Simulation summary

According to optB88-vdW//rev-vdW-DF2, the SiHF₃/Ru(0001) adsorption system (remark: the same calculation in rev-vdW-DF2 missed its lab check) has an energy of adsorption (negative = exothermic) of -0.29 eV and a reaction energy to form it from the gases HF, SiH₄ and H₂ of -4.36 eV.